Q: What does optB88-vdW//rev-vdW-DF2 give for NHNH* on Mo(110) (remark: the same calculation in rev-vdW-DF2 missed its lab check on binding energies)?
A: The ΔG_ads (harmonic approximation, 200 °C, 10 Pa) is -2.36 eV, the ΔG_ads (harmonic approximation, 300 °C, 10 Pa) is -2.10 eV and the ΔG_ads (harmonic approximation, 400 °C, 10 Pa) is -1.84 eV.